Calculated properties

a-In–Ga–Zn–O with cation ratio In:Ga:Zn = 1:3:6, O atom (of those within 4 Å) whose 1s level changes most at an O vacancy (charge 0) by r2SCAN with half a core hole (remark: such values missed their lab check; a learned potential made the glass; some sites may ionize in a larger cell; some sites include a lasting rearrangement of the glass) -> O K-edge XAS leading-edge position at a cross section of 0.25 Mb, averaged across 17 absorbing sites, with 1 eV broadening and energies calibrated to the measured ZnO peak 531.79 eV, lowest site-resolved O K-edge NEXAFS onset (17 sites, threshold of 0.25 Mb, spectra broadened by 1 eV and calibrated to the experimental peak of ZnO) 530.51 eV, 17-site maximum of the O K-shell photoabsorption threshold Eth (0.25 Mb crossing, 1 eV smearing, calibrated to the experimental ZnO peak position) 533.02 eV, standard deviation (1σ) of the O K-edge absorption onset over 17 sites 0.69 eV, mean O K-edge absorption threshold energy over the 3 sites coordinated to 2 Ga and 1 Zn (defined at 0.25 Mb, 1 eV broadening, energy axis calibrated on the measured ZnO peak) 532.42 eV, mean O K-edge absorption threshold energy over the 6 sites coordinated to 1 Ga and 3 Zn (defined at 0.25 Mb, 1 eV broadening, energy axis calibrated on the measured ZnO peak) 531.96 eV
SiCl4 adsorbed on bare Ir(111), coverage 0.98 per nm², intact by rev-vdW-DF2 (remark: at best metastable, as a reacted form is lower in r2SCAN+rVV10) -> minimum Si-Ir distance between adsorbate Si and surface Ir 2.35 Å
clean (100)-oriented TiN surface, reaction CF3C2H4SH → C3H4F3S* + H* (by S-H scission, on the surface's metal atoms), 1.16 nm² cell by optB88-vdW//r2SCAN+rVV10 (remark: not checked against measurements) -> energy change of reaction from isolated reactants to adsorbed products -1.26 eV
the gas-phase ion-pair formation e⁻ + SiCl2(OH) → SiCl(OH)⁺ + Cl⁻ + e⁻ by PBE0-D3(BJ)//ωB97X-D3(BJ) (remark: not checked against measurements) -> thermodynamic threshold (T = 0 K) 8.62 eV
4H-carborundum, nitrogen–hydrogen defect pair (N_i–H_i), 4H polytype, charge 0, Cs symmetry by RPBE at r2SCAN's lattice -> d(H–C) at the defect 1.105 Å, d(N–C) at the defect 1.412 Å
gas-phase reaction Sc(Me-amd)Cp2 → Sc(CH3)Cp2 + CH3NCNCH3, Me-amd: N,N'-dimethylacetamidinate by PBE0-D3(BJ) (remark: the same calculation in ωB97M-V missed its lab check on main-group barriers; the saddle lies below the separated products; a bond opens before this saddle, over an unknown barrier) -> enthalpy barrier at 298 K for one step 243.2 kJ/mol, entropy of activation at 298 K and 1 bar for a single step -8 J/(mol K)
Σ = 33 (225) symmetric tilt boundary about the [1-10] axis in fcc Al by RPBE (remark: not checked against measurements; a lower structure may exist; the work of separation may be too high; may not be converged; the cut leaves faces that lie above the crystal's plain ones; may depend on the cell's size) -> work of separation (W_sep) 1.51 J/m2
Si(111) with a monolayer of H (one on each outermost Si atom), etch step (*Si)GeH(OH)2 + HF(g) + H2O(g) → *SiH + GeHF(OH)2(g) + H2O(g) (HF breaking the last Ge-Si back bond, with H2O as the proton's relay), 1.15 nm² cell by r2SCAN+rVV10 (remark: its k-points omit Γ, so the gap may be too wide) -> position of the slab's highest filled level prior to reaction, with the vacuum level set to zero -5.11 eV, energy of the lowest unoccupied state of the initial slab, referenced to vacuum -3.68 eV, position of the slab's highest occupied electronic level after the step and loss of any gaseous product (vacuum level set to zero) -5.05 eV, E_LUMO − E_vac of the slab (after the step, any gaseous product desorbed) -3.62 eV
the reaction MoHOF3* + H* → MoOF3* + H2* on Mo(110) by RPBE//rev-vdW-DF2 (remark: only an estimate, as no saddle converged) -> activation energy Ea (reference: reactants adsorbed separately) 0.86 eV
non-crystalline In-Ga oxide of metal composition In:Ga = 1:5, O atom (neighbours Ga at 1.85 Å (which has 3 O), Ga at 1.86 Å (4 O), Ga at 1.97 Å (5 O); 2.99 Å from the defect) at an O vacancy (charge +1; the missing O was bonded to 4 Ga; nearest metals Ga at 1.9 Å, Ga at 2.2 Å, Ga at 2.3 Å, Ga at 2.4 Å and Ga at 3.5 Å) by LAK on r2SCAN geometries (remark: a learned potential made the glass; it may ionize in a larger cell; this form is never the stable one in HSE06) -> s contribution to the local spin moment in the PAW sphere 0.007 electrons, atomic p spin population (PAW sphere) 0.036 electrons
gas-phase dissociative ionization e⁻ + SiMe3Br → SiMe3 + Br⁺ + 2 e⁻ by ωB97M-V//ωB97X-D3(BJ) (remark: not checked against measurements) -> thermodynamic threshold (T = 0 K) 16.06 eV
tellurantimony (diantimony tritelluride), magnesium-for-antimony substitution (Mg_Sb) by r2SCAN+rVV10 with HSE06 band edges (remark: this method missed its lab check) -> maximum stable charge state, q_max 0.00 e, lowest stable charge state -1 e
freestanding (100)-oriented ZrO2 thin film 6 cation layers thick, cut from the ferroelectric orthorhombic Pca2_1 phase, polar axis c, with 3 H2O taken up on each face per 26 Å² cell by r2SCAN+rVV10 (remark: not checked against measurements; some molecules are loosely bound and turn easily; sensitive to the arrangement of H) -> interlayer separation Δz between cation planes 1 and 2 (plane 1 on the higher-vacuum-level side) 2.639 Å, interlayer separation Δz between cation planes 2 and 3 (plane 1 on the higher-vacuum-level side) 2.635 Å, interlayer separation Δz between cation planes 3 and 4 (plane 1 on the higher-vacuum-level side) 2.636 Å, interlayer separation Δz between cation planes 4 and 5 (plane 1 on the higher-vacuum-level side) 2.636 Å, interlayer separation Δz between cation planes 5 and 6 (plane 1 on the higher-vacuum-level side) 2.640 Å
the gas-phase reaction In(dmp)3 → In(dmp)2 + dmp, dmp: 3-dimethylaminopropyl by a collision-limit estimate on ωB97M-V//PBE0-D3(BJ) (remark: not checked against measurements) -> log10 of the upper limit to the high-pressure-limit rate constant (s⁻¹) at 200 °C -8.7, log10 of the upper limit to the high-pressure-limit rate constant (s⁻¹) at 300 °C -3.3, log10 of the upper limit to the high-pressure-limit rate constant (s⁻¹) at 400 °C 0.5
monoclinic hafnium(IV) oxide [P2_1/c], hydrogen–hydrogen defect pair (H_i–H_i), in its lowest form at each charge by HSE06 (remark: the pair may not be bound; not checked against measurements) -> (2+/0) charge transition level above the VBM 3.46 eV, pressure coefficient of ε(+2/0) − EV 4 meV/GPa, d[EC − ε(+2/0)]/dP -4 meV/GPa
hydroxylated β-Ga2O3(010), with 5.8 terminal OH and 5.8 bridging OH per nm², reaction O-H* + SiMe3(NMe2) → O-SiMe3* + HNMe2 (first ligand exchange), 1.37 nm² cell by rev-vdW-DF2//r2SCAN+rVV10 (remark: not checked against measurements) -> adsorption energy of the reactant before it reacts (negative values mean binding) -0.87 eV, reaction energy ΔE, separated reactants → separated products -0.86 eV
clean α-Al2O3(0001) slab, N atom (bonded to 2 C and W, and to Al of the surface; one of 2 alike) of intact adsorbed W(NtBu)2(NMe2)2, coverage 0.73 per nm² by r2SCAN ΔSCF on r2SCAN+rVV10 geometries (remark: its lab check passed, but had no case like this) -> N 1s core-electron binding energy (CEBE) from the adsorbate-free substrate's vacuum level on a scale anchored to one measured line 404.05 eV
CCC adsorbed on the Al-terminated Al3Ta(110) surface by rev-vdW-DF2 -> net charge of the adsorbed species by Bader analysis -2.89 e, work function change upon adsorption at one adsorbate per 1.4 nm² 0.12 eV, upper end of the adsorbate's harmonic vibrational spectrum 1731 cm⁻¹
substitutional Mn on Mo sites at the (112)[1-10] symmetric tilt grain boundary of C11b-MoSi2, substituting on the most compressed Mo site, one solute atom per 0.82 nm² by r²SCAN (remark: not checked against measurements) -> ΔE_seg from a substitutional site in bulk MoSi2 (negative = attractive) -0.23 eV
GaCl3 adsorbed on amorphous SiO2 with 4.1 OH per nm², coverage 0.69 per nm², intact by ωB97M-V//r2SCAN+rVV10 (remark: the same calculation in r2SCAN+rVV10 missed its lab check; one small patch, and a learned potential made the glass; counts from the monomer, though the vapour can be largely dimers; the surface is metastable, as it has a lower form) -> Ead (negative values indicate attraction to the surface) -1.32 eV
bare (111)-oriented Cu2O surface, ordered monolayer of the thiol C11H24OS (R-SH → RS* + H*, R = 11-hydroxyundecyl, H* on a surface anion) by optB88-vdW on rev-vdW-DF2 geometries (remark: this kind of calculation missed its lab check; a non-stoichiometric surface may be more stable; at one density or more, the molecules pull a cation off the surface, and may etch it; at one density or more, includes a rearrangement of the surface) -> grafting density σ with the lower energy per molecule (tested at 3.23 and 4.84) 4.84 molecules/nm²
dissociative electron capture by gaseous GeH2(OH)2 to give GeH(OH)2 + H⁻ by B2GP-PLYP-D3(BJ)//ωB97X-D3(BJ) (remark: not checked against measurements) -> thermodynamic threshold (T = 0 K) 2.94 eV
gas-phase reaction e + ZnHI → ZnH + I⁺ + 2e by B2GP-PLYP-D3(BJ)//ωB97X-D3(BJ) (remark: not checked against measurements) -> thermodynamic threshold (T = 0 K) 13.66 eV
copper (Cu) [Fm-3m], (430) slab, unreconstructed, vicinal to (110) by r2SCAN+rVV10 on rescaled PBEsol geometries (remark: not checked against measurements) -> vacuum work function 4.43 eV; vs expt.: Cu (Fm-3m): work function = 4.59 eV
initially bare Ge(100), with buckled dimers (p(2×2)), after adsorbing 6.3 F per nm², reaction HF(g) → F(surface) + 1/2 H2(g), 1.28 nm² cell by r2SCAN+rVV10 (remark: this method missed its lab check on metals) -> average reaction energy from zero to this coverage -0.94 eV
V_O in amorphous In-Ga-O (In:Ga = 1:1 at. ratio), 180-atom sample no. 8, Fermi level at the conduction band minimum, against ½O2 by DD-PBE0 (remark: a learned potential made the glass; not checked against measurements) -> formation energy of the most favorable site in the 0 charge state 2.57 eV
W [Im-3m], Te on W's site at the coherent twin boundary on (112) by RPBE on r2SCAN geometries (remark: not checked against measurements) -> segregation energy at the site closest to the fault plane (negative = bound) -0.387 eV, segregation energy at the lowest-energy site near the fault (negative = bound) -0.572 eV
a-In–Ga–Zn–O with cation ratio In:Ga:Zn = 3:1:2, Ga atom (bonded to 4 O; 3.27 Å from the defect) at an O vacancy holding two H (charge 0; as two H on metals; the missing O was bonded to 2 In and 1 Ga; nearest metals Ga at 1.8 Å, In at 2.1 Å, In at 2.4 Å, Ga at 3.4 Å and Zn at 3.5 Å) by HSE06 on r2SCAN geometries (remark: such values missed their lab check; a learned potential made the glass) -> nuclear quadrupole coupling constant C_Q of ⁷¹Ga -18.2 MHz
a-In–Ga–Zn–O with cation ratio In:Ga:Zn = 2:1:1, O atom (bonded to 2 In and 1 Ga; 3.08 Å from the defect) at interstitial H (charge -1; as a hydroxyl; nearest metals Ga at 2.5 Å, Ga at 2.6 Å, In at 2.8 Å, Ga at 3.1 Å and Ga at 3.1 Å) by LAK on r2SCAN geometries (remark: such values missed their lab check; a learned potential made the glass; it may ionize in a larger cell; metals trap two of the electrons, and in HSE06 such forms are almost never as stable as charge +1; includes a lasting rearrangement of the glass) -> ¹⁷O QCC (C_Q) 3.88 MHz
elemental ruthenium (Ru) [P6_3/mmc], Zr replacing Ru at the I2 fault, (0001) plane, by RPBE on r2SCAN geometries (remark: not checked against measurements) -> segregation energy at the site closest to the fault plane (negative = bound) -0.537 eV
aqueous cleavage of the Sn-O bond of Sn(OH)3-OGa(OH)2(H2O) (a cluster model of an oxide of In, Ga, Zn or Sn, such as IGZO or ITO) by oxalic acid, 3 further explicit waters, etchant at 1 mol/L, a path on which the metal first binds the new group by PBE0-D3(BJ)/SMD//B3LYP-D4 (remark: this method missed its lab check; includes the metal's uptake of water; the metal may hold too few waters; forms with a further bridge, which can be much lower, were left out) -> relative Gibbs energy of the post-reaction complex (25 °C, separated reactants as zero) -98.4 kJ/mol
T-phase (P42/nmc) HfO2 (101) film with 6 layers of metal ions and vacuum on both sides, indexed on a 3.6 × 3.6 × 5.2 Å cell, bare, doped with 1 Ca for Hf and 1 O vacancy per 45 Å² cell, dopants in the second cation layer by PBEsol on r2SCAN+rVV10 geometries (remark: not checked against measurements; the doped film is only metastable) -> solution energy (taking up rock-salt CaO and giving off monoclinic HfO2) -0.896 eV per Ca, doping-induced shift of the dopant-side vacuum level relative to the far-side vacuum level -0.83 eV